Simulation summary

## ordered BaAs2.25P0.75 (P1)
PBEsol results
remark: doubtful
static dielectric constant: 20.8

## MgBeZnSe3 (P3m1), [1-100]–[0001] shear strain: +2.4%
PBEsol results
static dielectric constant: 8.8

## Ba2HfZrN4 (I-4)
r2SCAN results
static dielectric constant: 16.2

## Cs2LiAlCl6 (Fm-3m)
PBEsol results
static dielectric constant: 17.0

## Li3TaO4 (C2/m)
PBEsol results
remark: doubtful: two programs disagree under PBEsol
static dielectric constant: 33.5

## silicon mononitride (Pnnm)
r2SCAN+D3(BJ) results
static dielectric constant: 7.8

## Cs2TiIBr4Cl (I4mm)
PBEsol results
remark: doubtful
static dielectric constant: 9.3

## lithium sulfide (Pnma), -1.5% biaxial strain parallel to (100)
r2SCAN results
static dielectric constant: 13.4

## wurtzite gallium phosphide (P6_3mc), P = 1.5 GPa
PBEsol results
static dielectric constant: 12.1
observed: GaP (zincblende, F-43m) at ambient pressure: static permittivity 11.1 (300 K)

## aluminum selenide (Cc), +1% biaxial strain parallel to (001)
PBEsol results
static dielectric constant: 9.9

## RbKCl2 (Fm-3m)
SOGGA results
static dielectric constant: 8.3

## ZnHfO3 (R3c)
r2SCAN+D3(BJ)-ATM results
static dielectric constant: 26.7

## Cs2Na2Mg4As3P (I4mm), at 4 GPa
PBEsol results
remark: doubtful
static dielectric constant: 13.5

## TlScF6 (R-3)
r2SCAN results
static dielectric constant: 8.2

## BaSnHgO2Cl2 (Cm), cell parameters taken from SnPbHgO2Cl2
PBEsol results
static dielectric constant: 14.7

## NaPdO6Br (P312)
LDA results
static dielectric constant: 9.2